r2SCAN+rVV10 run on (101) surface of α-cristobalite SiO2 with 4.9 Q³ silanols/nm², band of the antisymmetric C-H stretch of CH3 bonded to N (the lower in wavenumber of 2 such; 7 modes per cell) at the reacting site before the step O-Mo(NMe2)3* → O-MoH(NMe2)2* + MeN=CH2 (earlier: Mo(NMe2)4 binds at O-H and loses NMe2 as HNMe2), 1.6 nm² surface cell (remark: not checked against measurements) finished: IR band intensity per simulation cell (electric field along the surface normal) = 160 km/mol